DFT results

LDA run on a 4-layer stack of WS2 in AbA BcB CbC BcB stacking, sites lettered from the bottom, anions in capitals (remark: not checked against measurements) finished: in-plane lattice parameter a constrained to the monolayer value = 3.131 Å, electrostatic potential step Δφ across the slab (vacuum above minus below) = -79.3 mV, OOP 2D polarization (positive when pointing up) = -0.702 pC/m